DFT-LDA gives Nb substituting for Zr in ZrGeO4 in I-4m2 (1 in 5) (remark: doubtful: the moment doesn't fit the electron count, so bands are partly filled on this k-mesh) a total spin magnetic moment of the cell of 0.774 Bohr magnetons and a highest spin moment of any atom of 0.405 Bohr magnetons.
r²SCAN+D3(BJ) gives substitutional silver on the cadmium site (site 3 of 6) in trigonal Cd6 S5 Se1 in No. 156 (Ag doping level: 16.7%) (remark: doubtful) a total spin magnetic moment of the cell of 0.198 Bohr magnetons and a highest spin moment of any atom of 0.071 Bohr magnetons.
GGA-PBE predicts that Bi substituting for Hf (site 1 of 2) in Hf2GeSiO8 in I-4 (1 in 4) (remark: doubtful) has a total spin magnetic moment of the cell of 0.399 Bohr magnetons and a highest spin moment of any atom of 0.080 Bohr magnetons.
HSE gives Sn substituting for Sb in In2AlAs2Sb in P3m1 (under -1.6% of biaxial strain in the (0001) plane (on the ordered crystal's own axes), 1 in 4) (remark: doubtful) a total spin magnetic moment of the cell of 0.022 Bohr magnetons and a highest spin moment of any atom of 0.005 Bohr magnetons.
GGA-PBEsol gives substitutional rubidium on the barium site (site 1 of 3) in monoclinic Ba5 O6 Sr1 in No. 12 (1/10 substitution) (remark: doubtful: the moment doesn't fit the electron count, so bands are partly filled on this k-mesh) a total spin magnetic moment of the cell of 0.736 Bohr magnetons and a highest spin moment of any atom of 0.092 Bohr magnetons.
vdW-DF-cx predicts that substitutional bismuth on the tellurium site in orthorhombic Mg1 Te1 in No. 36 (+1.5% (10-10) epitaxial strain, dopant fraction 1/16) has a total spin magnetic moment of the cell of 1 Bohr magnetons and a highest spin moment of any atom of 0.541 Bohr magnetons.
r²SCAN predicts that a neutral hafnium vacancy defect (8-fold site) in tetragonal ordered Hf0.75Ti0.25O2 in No. 121 (24-site supercell) has a total spin magnetic moment of the cell of 4 Bohr magnetons and a highest spin moment of any atom of 0.402 Bohr magnetons.
GGA-PBE predicts that a neutral aluminum vacancy defect in trigonal Al1 In1 N3 Sc1 in No. 156 (24-site supercell) (remark: doubtful: the moment doesn't fit the electron count, so bands are partly filled on this k-mesh) has a total spin magnetic moment of the cell of 1.551 Bohr magnetons and a highest spin moment of any atom of 0.501 Bohr magnetons.